Calculated properties

- Rh9BiP5 (P2, monoclinic), two solute atoms far from each other: PBEsol average DOS within approximately ±0.4 eV of the Fermi level 0.425 states/eV per atom, pair interaction energy (negative = attractive) 0.224 eV
- Ba2Nb5O9 (P4/mmm, tetragonal), C-on-O substitution (site 1 of 4), 1/18 substitution: r2SCAN+SOC average DOS within approximately ±0.4 eV of the Fermi level 0.252 states/eV per atom
- Cu6InGa (P-6m2): PBEsol average DOS within approximately ±0.4 eV of the Fermi level 0.300 states/eV per atom
- In4Se3S2 (C2/m, monoclinic): HSE06 average DOS within approximately ±0.4 eV of the Fermi level 0.207 states/eV per atom
- V2HfTa2C5 (R3m, rhombohedral), neutral Hf monovacancy, 40 atoms/cell: r2SCAN+SOC average DOS within approximately ±0.4 eV of the Fermi level 0.317 states/eV per atom
- Y2CuSe (R-3m, rhombohedral), La-on-Y substitution, 1/14 substitution: HSE12 average DOS within approximately ±0.4 eV of the Fermi level 0.535 states/eV per atom
- D03 WTa3 (Fm-3m, cubic): MS-PBEl average DOS within approximately ±0.4 eV of the Fermi level 1.027 states/eV per atom
- CsCl-type ScPd, In-on-Pd substitution, 1/16 substitution: rMS-RPBEl average DOS within approximately ±0.4 eV of the Fermi level 0.632 states/eV per atom
- NiAu2Sb6 (P-31m, trigonal): r2SCAN+SOC average DOS within approximately ±0.4 eV of the Fermi level 0.412 states/eV per atom
- gupeiite (Fe3Si), Li-on-Si substitution, 1/8 substitution: r2SCAN average DOS within approximately ±0.4 eV of the Fermi level 0.741 states/eV per atom, spin polarization around the Fermi energy -45.04 %, largest on-site spin moment 2.658 Bohr magnetons
- Ti2ZnN MAX phase: TM average DOS within approximately ±0.4 eV of the Fermi level 0.526 states/eV per atom
- Sc6Hf3TiN8 (Cm, monoclinic): PBEsol average DOS within approximately ±0.4 eV of the Fermi level 0.347 states/eV per atom, mixing enthalpy with respect to R-3m Sc3Hf2N4 and R-3m Sc3Ti2N4 5.277 meV per atom
- U2Ir2Sn (P4/mbm, tetragonal), neutral Sn monovacancy, 30 atoms/cell: r2SCAN average DOS within approximately ±0.4 eV of the Fermi level 1.312 states/eV per atom, spin polarization around the Fermi energy 50.44 %, M_tot per cell 21.28 Bohr magnetons, largest on-site spin moment 1.843 Bohr magnetons
- CoNiP (P4/nmm): r2SCAN average DOS within approximately ±0.4 eV of the Fermi level 0.331 states/eV per atom
- Pt4SSe4Te3 (P1, triclinic), Bi-on-Pt substitution (next to 1 S, 1 Se and 4 Te), 1/8 substitution: r2SCAN+rVV10 average DOS within approximately ±0.4 eV of the Fermi level 0.237 states/eV per atom
- MgRh3B (C2, monoclinic), Cd-on-Mg substitution, 1/6 substitution: r2SCAN average DOS within approximately ±0.4 eV of the Fermi level 0.638 states/eV per atom